First-principles data

Task: estimate the r2SCAN+D3(BJ) result for TaNbMoWSe8 in No. 6.
Answer: formation energy from the elements -0.81 eV per atom

Q: What does DFT (r2SCAN) give for Ti3RuZn2 in No. 123?
A: The V/N is 14.9 A^3/atom.

Task: estimate the DFT (r2SCAN) result for Cs2Rb4Au6SbAs3 in No. 6 (remark: doubtful: it includes the strain energy of another functional's geometry).
Answer: formation energy from the elements -0.60 eV per atom

Q: What does DFT (PBEsol) give for a V_Sn^{×} center (5-fold site) in La2Ir4AlSn3 in No. 115 (30-atom simulation cell, with respect to the elemental phases)?
A: The defect formation energy is 3.01 eV.

Task: estimate the DFT (PBEsol) result for V substituting for Co in Li2Co3NbO8 in P63mc (1 in 6).
Answer: total spin magnetic moment of the cell 1.999 Bohr magnetons and largest atomic spin magnetic moment 1.035 Bohr magnetons

Task: estimate the DFT (LDA) result for a Li_i^{×} center in TiSn3S6Se2 in No. 156 (36-atom simulation cell, with respect to the elemental phases) (remark: doubtful: it includes the strain energy of another functional's geometry).
Answer: defect formation energy -2.25 eV

Q: What does optB88-vdW give for a Sn_Sb center in Sr2ScSbO6 in No. 12 (sublattice concentration 1/4) (remark: doubtful: it includes the strain energy of another functional's geometry)?
A: The ΔE_sub is 1.48 eV.

Task: estimate the HISS result for a Cd_Pb center (site 2 of 7) in Pb7Se3Te4 in No. 8 (sublattice concentration 1/21).
Answer: calculated largest energy gap near the Fermi level 0.961 eV and calculated gap between the highest occupied and lowest unoccupied levels 0.961 eV